Simulation summary

Within r2SCAN, an In atom (bonded to 5 O; 2.76 Å from the defect) at an O vacancy holding two H (charge +2; as one H on metal and a hydroxyl; the missing O was bonded to 3 In; nearest metals In at 1.9 Å, In at 2.1 Å, In at 2.3 Å, In at 3.1 Å and Ga at 3.3 Å) in amorphous In-Ga-Zn oxide (In:Ga:Zn = 2:1:1) (remark: such values missed their lab check, which had only other elements; a learned potential made the glass) is found to have a ¹¹⁵In nuclear quadrupole coupling constant (C_Q) of -207 MHz and an electric field gradient asymmetry parameter of 0.36. An In atom (bonded to 5 O at 2.05 to 2.19 Å) in low-density amorphous InGaZnO₄ (4.75 g/cm³) (quenched sample no. 1, free of defects) was studied in HSE06 on r2SCAN geometries (remark: such values missed their lab check, which had only other elements; a learned potential made the glass), where its ¹¹⁵In nuclear quadrupole coupling constant (C_Q) equals 347 MHz. An In atom (bonded to 5 O; 2.59 Å from the defect) at interstitial H (charge -1; as a hydroxyl; nearest metals In at 2.6 Å, In at 2.6 Å, In at 2.6 Å, In at 2.7 Å and In at 3.4 Å) in amorphous multicomponent oxide with In, Ga and Zn cations in a mole ratio of 10:1:1 was studied in HSE06 on r2SCAN geometries (remark: such values missed their lab check, which had only other elements; a learned potential made the glass; it may ionize in a larger cell; metals trap two of the electrons, and in HSE06 such forms are almost never as stable as charge +1), where its ¹¹⁵In nuclear quadrupole coupling constant (C_Q) equals 231 MHz. An In atom (bonded to 5 O; to 6 O without the defect; 2.45 Å from the defect) at an O vacancy (charge 0; the missing O was bonded to 3 In and 1 Ga; nearest metals Ga at 1.5 Å, In at 1.8 Å, In at 2.4 Å, In at 3.3 Å and Ga at 3.3 Å) in amorphous In-Ga oxide (In:Ga = 3:1) was studied in HSE06 on r2SCAN geometries (remark: such values missed their lab check, which had only other elements; a learned potential made the glass), where its ¹¹⁵In nuclear quadrupole coupling constant (C_Q) equals 142 MHz. An In atom (bonded to 6 O at 2.09 to 2.23 Å) in amorphous In-Ga-Zn oxide (In:Ga:Zn = 5:1:3) (defect-free, quenched sample 3) was studied in r2SCAN (remark: such values missed their lab check, which had only other elements; a learned potential made the glass), where its ¹¹⁵In nuclear quadrupole coupling constant (C_Q) equals 151 MHz and its electric field gradient asymmetry parameter equals 0.84. Within LAK on r2SCAN geometries, an In atom (bonded to 6 O at 2.10 to 2.45 Å) in amorphous multicomponent oxide with In, Ga and Zn cations in a mole ratio of 3:1:2 (quenched sample no. 2, free of defects) (remark: such values missed their lab check, which had only other elements; a learned potential made the glass) is found to have a ¹¹⁵In nuclear quadrupole coupling constant (C_Q) of -244 MHz. An In atom (bonded to 5 O at 2.06 to 2.19 Å) in amorphous multicomponent oxide with In, Ga and Zn cations in a mole ratio of 3:1:1 (quenched sample no. 3, free of defects) was studied in r2SCAN with semicore states (remark: such values missed their lab check, which had only other elements; a learned potential made the glass), where its ¹¹⁵In nuclear quadrupole coupling constant (C_Q) equals 107 MHz. An In atom (bonded to 5 O; 3.02 Å from the defect) at interstitial H (charge -1; as a hydroxyl; nearest metals Zn at 2.4 Å, Ga at 2.5 Å, Zn at 2.6 Å, In at 2.8 Å and In at 3.0 Å) in amorphous multicomponent oxide with In, Ga and Zn cations in a mole ratio of 5:1:6 was studied in HSE06 on r2SCAN geometries (remark: such values missed their lab check, which had only other elements; a learned potential made the glass; it may ionize in a larger cell; metals trap two of the electrons, and in HSE06 such forms are almost never as stable as charge +1), where its ¹¹⁵In nuclear quadrupole coupling constant (C_Q) equals 241 MHz.